Computed values

PBEsol ΔSCF on r2SCAN+rVV10 geometries run on bare RuAl(110), surface Ru atom (bonded to H, 6 Al and 4 Ru, and to Si of the adsorbate; 0.2 Å above the adsorbate-free surface's top heavy atom) beside reacted SiH(NMe2)3 (split into C6H18N3Si (on Ru) and H (on Ru)), coverage 1.00 per nm² (remark: its lab check passed, but had no case like this; other products may be lower) finished: Ru 3d5/2 chemical shift referenced to the substrate's own Ru 3d5/2 line = 0.26 eV